Simulation summary

Q: What does DFT-r2SCAN give for TaZn<sub>5</sub> [P-62m] (in the TaAu<sub>5</sub> lattice)?
A: The DOS within ~0.2 eV of E<sub>F</sub> is 0.781 states/eV per atom, the direction-averaged Drude plasma frequency is 4.355 eV, the in-plane Drude plasma frequency is 3.898 eV, the Drude plasma energy ħω_p along the c axis is 5.147 eV, the orientation-averaged ρλ product is 10.05 10⁻¹⁶ Ω m² and the bulk resistivity × MFP, basal plane is 12.84 10⁻¹⁶ Ω m².

Q: What does vdW-DF3-opt1 give for BaSrCuGa [R3m]?
A: The DOS within ~0.2 eV of E<sub>F</sub> is 0.896 states/eV per atom and the average Fermi velocity is 2.666 10⁵ m/s.

Task: estimate the DFT-PBEsol result for Ta<sub>3</sub>Nb<sub>3</sub>Ir<sub>2</sub> [Pmm2].
Answer: DOS within ~0.2 eV of E<sub>F</sub> 0.570 states/eV per atom, polycrystalline shear modulus in the Voigt-Reuss-Hill approximation 120.3 GPa, Young's modulus E in the Hill approximation 311.2 GPa, Poisson's ratio (Voigt–Reuss–Hill average) 0.293, isotropic aggregate V<sub>P</sub> 5.240 km/s and polycrystalline shear wave velocity 2.834 km/s

Q: What does DFT-r2SCAN give for HfTiTe<sub>4</sub> [P2/m] (at a pressure of 1.5 GPa)?
A: The DOS within ~0.2 eV of E<sub>F</sub> is 0.324 states/eV per atom.

Q: What does DFT (LDA) give for La2BiO2 [I4/mmm]?
A: The DOS within ~0.2 eV of E<sub>F</sub> is 0.155 states/eV per atom.

Q: What does SCAN+rVV10 give for Mo4C3 [Cmmm]?
A: The DOS within ~0.2 eV of E<sub>F</sub> is 0.393 states/eV per atom.

Q: What does DFT (LDA) give for Ti3CuB4 [#47]?
A: The DOS within ~0.2 eV of E<sub>F</sub> is 0.372 states/eV per atom.

Q: What does WC give for CrB-type yttrium monosilicide (+1.5% biaxial strain parallel to (100))?
A: The DOS within ~0.2 eV of E<sub>F</sub> is 0.573 states/eV per atom and the average Fermi velocity is 4.129 10⁵ m/s.

Q: What does revTPSS give for CaCuP [P6<sub>3</sub>/mmc]?
A: The DOS within ~0.2 eV of E<sub>F</sub> is 0.149 states/eV per atom.

Task: estimate the TPSS result for AuSn<sub>2</sub> [Pnnm] (+3% biaxial strain parallel to (010)).
Answer: DOS within ~0.2 eV of E<sub>F</sub> 0.463 states/eV per atom

Task: estimate the DFT-r2SCAN result for WReS<sub>3</sub>Se [P3m1].
Answer: DOS within ~0.2 eV of E<sub>F</sub> 0.468 states/eV per atom

Q: What does DFT (LDA) give for CaZnGe [P4/nmm]?
A: The DOS within ~0.2 eV of E<sub>F</sub> is 0.178 states/eV per atom.

Task: estimate the DFT-r2SCAN result for ZnAu<sub>2</sub>Sn [Fm-3m] (in the MgAu<sub>2</sub>Sn lattice).
Answer: DOS within ~0.2 eV of E<sub>F</sub> 0.374 states/eV per atom, average Fermi velocity 12.22 10⁵ m/s, direction-averaged Drude plasma frequency 8.846 eV and orientation-averaged ρλ product 8.029 10⁻¹⁶ Ω m²

Task: estimate the DFT-HSE06 result for Si<sub>4</sub>C<sub>3</sub>Ge [P-43m] (+1% biaxial strain parallel to (001)).
Answer: DOS within ~0.2 eV of E<sub>F</sub> 0.057 states/eV per atom

Q: What does AM05 give for CuSi [Immm]?
A: The DOS within ~0.2 eV of E<sub>F</sub> is 0.258 states/eV per atom and the average Fermi velocity is 8.475 10⁵ m/s.

Q: What does DFT-r2SCAN give for NbIr<sub>2</sub>Cu [I4/mmm]?
A: The DOS within ~0.2 eV of E<sub>F</sub> is 0.528 states/eV per atom, the average Fermi velocity is 5.381 10⁵ m/s, the direction-averaged Drude plasma frequency is 5.687 eV, the in-plane Drude plasma frequency is 4.964 eV, the Drude plasma energy ħω_p along the c axis is 6.910 eV and the orientation-averaged ρλ product is 9.560 10⁻¹⁶ Ω m².

Q: What does r2SCAN+SOC give for Ti<sub>3</sub>Rh<sub>2</sub>Ag [P4/mmm] (remark: doubtful)?
A: The DOS within ~0.2 eV of E<sub>F</sub> is 0.810 states/eV per atom.

Task: estimate the DFT-PBEsol result for NaIrF<sub>6</sub> [R-3] (uniaxially strained by -1.5% along [1-100]).
Answer: DOS within ~0.2 eV of E<sub>F</sub> 0.956 states/eV per atom, spin polarization ratio near the Fermi energy -100 %, largest local magnetic moment (spin contribution) 0.994 Bohr magnetons, strain energy E<sub>s</sub> 0.006 meV per atom and applied uniaxial stress (σ > 0 for tension) -0.085 GPa

Task: estimate the DFT-r2SCAN result for D019 WIr<sub>3</sub>.
Answer: DOS within ~0.2 eV of E<sub>F</sub> 0.509 states/eV per atom

Task: estimate the r2SCAN+SOC result for Au<sub>2</sub>Ge<sub>2</sub>BiSb [Pm].
Answer: DOS within ~0.2 eV of E<sub>F</sub> 0.431 states/eV per atom

Task: estimate the rVV10 result for Ti2SSeTe2 [R3m] (with the lattice vectors of Mo2SSeTe2).
Answer: DOS within ~0.2 eV of E<sub>F</sub> 0.833 states/eV per atom

Q: What does DFT (LDA) give for AuFe<sub>2</sub>Zn [P4/mmm]?
A: The DOS within ~0.2 eV of E<sub>F</sub> is 0.758 states/eV per atom, the average Fermi velocity is 2.830 10⁵ m/s, the spin polarization ratio near the Fermi energy is -68.52 % and the largest local magnetic moment (spin contribution) is 2.585 Bohr magnetons.

Q: What does DFT-PBEsol give for CaAuAs [P-6m2] (uniaxially strained by +1.5% along [1-100])?
A: The DOS within ~0.2 eV of E<sub>F</sub> is 0.295 states/eV per atom, the average Fermi velocity is 4.531 10⁵ m/s, the strain energy E<sub>s</sub> is 1.377 meV per atom and the applied uniaxial stress (σ > 0 for tension) is 1.316 GPa.

Q: What does DFT-HSE06 give for CuAl2-type Ta2Ni [I4/mcm] (-1.5% biaxial strain in the (001) plane)?
A: The DOS within ~0.2 eV of E<sub>F</sub> is 0.731 states/eV per atom, the strain energy E<sub>s</sub> is 11.07 meV per atom and the average in-plane stress (tensile positive) is -7.683 GPa.